| Crystal | Space group | Method | Result |
|---|---|---|---|
| CuFe3Sc2 | P63/mmc | r2SCAN+rVV10 | magnetization M 0.94 μ_B/atom |
| LaB2 | P6/mmm | PBEsol | compression modulus 132 GPa |